Simulation summary

Crystal	Space group	Case	Theory	Remark	Result
Ta	Im-3m	P on Ta's site	RPBE	the same calculation in PBEsol missed its lab check	relaxation volume -5.9 Å^3; formation energy sensitivity to equibiaxial tensile strain in the (110) plane, ∂E$_{form}$/∂ε 67 meV/%; ∂E$_{form}$/∂ε for [100] uniaxial loading with free lateral relaxation, tensile strain positive 17 meV/%
wurtzite gallium(III) nitride	P6$_{3}$mc	arsenic incorporated on the nitrogen sublattice complexed with lithium incorporated on the gallium sublattice, ground-state configuration in each charge state	r²SCAN	not checked against measurements	relaxation volume (charge state -2, electron reservoir at the VBM) 15.8 Å^3; charge-state -2 relaxation volume, Fermi level pinned to the conduction band edge 4.4 Å^3; dE_f/dε_∥ ((001) biaxial strain, tension positive, charge state -2, E$_{F}$ = E$_{VBM}$) -266 meV/%; strain derivative of the defect formation energy under uniaxial tension along [100], charge state -2, Fermi level at the VBM -90 meV/%
diamond cubic silicon	Fd-3m	substitutional platinum impurity complexed with a substitutional zinc impurity, ground-state configuration in each charge state	r²SCAN	-	relaxation volume ΔV$_{rel}$ of the 0 charge state -1.7 Å^3; strain derivative of the formation energy in charge state 0 under tensile biaxial strain in the (001) plane 13 meV/%; strain derivative of the defect formation energy for uniaxial stress along [110] (tensile strain positive), charge state 0, minimum over defect orientations -10 meV/%; strain derivative of the defect formation energy for uniaxial stress along [110] (tensile strain positive), charge state 0, maximum over defect orientations 22 meV/%
diamond-cubic germanium	-	substitutional carbon impurity complexed with a substitutional tin impurity, ground-state configuration in each charge state	DD-r²SCAN	-	relaxation volume ΔV$_{rel}$ of the 0 charge state -16.1 Å^3; strain derivative of the formation energy in charge state 0 under tensile biaxial strain in the (001) plane 97 meV/%; strain derivative of the defect formation energy for uniaxial stress along [110] (tensile strain positive), charge state 0, minimum over defect orientations 43 meV/%; strain derivative of the defect formation energy for uniaxial stress along [110] (tensile strain positive), charge state 0, maximum over defect orientations 52 meV/%
m-zirconium dioxide	-	lanthanum incorporated on the zirconium sublattice complexed with nitrogen incorporated on the oxygen sublattice, ground-state configuration in each charge state	r²SCAN	not checked against measurements	relaxation volume (charge state +1, electron reservoir at the VBM) 17.1 Å^3; charge-state +1 relaxation volume, Fermi level pinned to the conduction band edge 17.2 Å^3
m-hafnia	-	tin incorporated on the hafnium sublattice complexed with a nitrogen interstitial defect, ground-state configuration in each charge state	r²SCAN	not checked against measurements	relaxation volume (charge state -1, electron reservoir at the VBM) 4.3 Å^3; charge-state -1 relaxation volume, Fermi level pinned to the conduction band edge 3.4 Å^3; dE_f/dε_∥ ((001) biaxial strain, tension positive, charge state -1, E$_{F}$ = E$_{VBM}$) -149 meV/%; strain derivative of the defect formation energy under uniaxial tension along [100], charge state -1, Fermi level at the VBM -46 meV/%
zincblende Si$_{0.5}$Ge$_{0.5}$	F-43m	rhenium incorporated on the silicon sublattice, chemically ordered alloy, most stable configuration at every charge state	r²SCAN	not checked against measurements	relaxation volume (charge state +1, electron reservoir at the VBM) 4.9 Å^3; charge-state +1 relaxation volume, Fermi level pinned to the conduction band edge 2.1 Å^3; dE_f/dε_∥ ((001) biaxial strain, tension positive, charge state +1, E$_{F}$ = E$_{VBM}$) -33 meV/%; strain derivative of the defect formation energy under uniaxial tension along [110], charge state +1, Fermi level at the VBM -16 meV/%
beta-gallium(III) oxide	C2/m	vanadium incorporated on the gallium sublattice, ground-state configuration in each charge state	HSE06	not checked against measurements	relaxation volume ΔV$_{rel}$ of the 0 charge state 1.5 Å^3
C-type scandia	-	beryllium interstitial defect, in the energetically most favorable arrangement on its migration route	HSE06	not checked against measurements	relaxation volume (charge state +2, electron reservoir at the VBM) 8.4 Å^3; charge-state +2 relaxation volume, Fermi level pinned to the conduction band edge 11.0 Å^3
TiC	Fm-3m	interstitial Cl, most stable site, Cl takes a site of C and pushes that atom out, Cl next to 6 Ti and 4 C, host C displaced off the lattice sites	r²SCAN	rough, from a coarse k-mesh	relaxation volume 16.9 Å^3
sapphire (aluminum oxide)	-	sulfur incorporated on the oxygen sublattice complexed with the oxygen vacancy, in the energetically most favorable arrangement on its migration route	HSE06	a rival form or path lies close; not checked against measurements	relaxation volume ΔV$_{rel}$ of the 0 charge state 12.4 Å^3
CuAu-I ordered InGaAs2	P-4m2	Sn on In's site next to a vacancy of In, an ordered alloy, in its lowest form at each charge	r²SCAN	the spin is unsure; not checked against measurements	relaxation volume ΔV$_{rel}$ of the 0 charge state -23.2 Å^3; strain derivative of the formation energy in charge state 0 under tensile biaxial strain in the (001) plane 161 meV/%; strain coefficient of the formation energy (tension positive) for uniaxial loading along [100] of the tetragonal cell with free lateral relaxation, most negative or least positive over orientations, charge 0 62 meV/%; maximum strain derivative of the defect formation energy over orientations, uniaxial tension along [100] of the tetragonal cell, charge state 0 96 meV/%